Simulation summary

## Hg₄N₆O₁₉Pb₂ (Fd3̄m)
r2SCAN results
shear modulus: 8.8 GPa
Young's modulus: 24.5 GPa
Poisson ratio: 0.40
density: 5.69 g/cm³
hydrostatic bulk modulus: 40.7 GPa
universal anisotropy index: 0.49